Calculations on BaTm₂S₄ (space group Pnma) with r2SCAN+rVV10 yield a mean on site force constant (Ba) of 83 N/m, a mean on site force constant (Tm) of 141 N/m and a mean on site force constant (S) of 108 N/m.

With r²SCAN, we obtain for andalusite (Al₂SiO₅) a mean on site force constant (Al) of 359 N/m, a mean on site force constant (Si) of 753 N/m and a mean on site force constant (O) of 349 N/m.